| formula | method | remark | result |
|---|---|---|---|
| cubic CdS(111)B/AlAs(111)A heterostructure, lattice match 3 | HSE06 hybrid DFT | not checked against measurements | VBM of CdS relative to AlAs -0.83 eV; CBM of CdS relative to AlAs -0.71 eV |
| BaBr2(100)/FeSi(100) heterostructure | r²SCAN+rVV10 with HSE06 band edges | - | VBM of BaBr2 relative to FeSi -2.10 eV; CBM of BaBr2 relative to FeSi 1.64 eV |